DFT results

Within the study of adsorption in HSE06+D4 (starting from r2SCAN's structures), the (100) surface of NbW7 (P4/mmm) is found to have a CO adsorption energy (HSE06+D4) of -2.77 eV.
Within the study of adsorption in HSE06+D4 (starting from r2SCAN+rVV10's structures), the BiNaSe2 (10-14) surface (R-3m) is found to have a CO adsorption energy (HSE06+D4) of -0.25 eV.